r2SCAN+rVV10 gives Sn3PbTe4 (Pm-3m) a PbTe–SnTe mixing energy (Fm-3m endmembers as reference) of 5.654 meV per atom.
PET-MAD-S 1.6 (machine-learned potential) predicts that SnPbTe2 (#123) has a PbTe–SnTe mixing energy (Fm-3m endmembers as reference) of 5.737 meV per atom.